Computed values

At the DFT (r2SCAN) level, a neutral S vacancy (next to 1 Cd and 3 Zn) in Cd3Zn5S2Te6 (Cm) (32-atom cell, from the pure elements) shows a formation energy of 3.11 eV.
At the hybrid DFT (HSE06) level, a neutral oxygen vacancy (next to 2 Ti) in Ba3Ti2SnO9 (Cmm2, orthorhombic) (pure-element reservoirs, 30-atom supercell) (remark: doubtful: it includes the strain energy of another functional's geometry) shows a formation energy of 6.27 eV.